According to HSE, tetragonal MgCdSc3Ag (I4/mmm) has a bulk modulus of 68 GPa.